DFT results

## monoclinic InGa3Al2N6 (space group Pm)
DFT-r2SCAN results
computed maximum gap around the Fermi energy: 1.888 eV
computed HOMO-LUMO gap: 1.888 eV

## ZrGe (space group Pnma), (010) surface, 3.9 Å film
DFT-PBE results
average DOS within approximately ±0.2 eV of the Fermi level: 0.739 states/eV per atom

## Ag2GeS3 (space group Cmc21), (010) surface, 10.4 Å film
DFT-PBE results
remark: doubtful: it includes the strain energy of another functional's geometry
surface energy: 0.22 J/m^2

## Ru, neutral interstitial C atom, 36-atom cell
DFT-PBEsol results
average DOS within approximately ±0.4 eV of the Fermi level: 0.774 states/eV per atom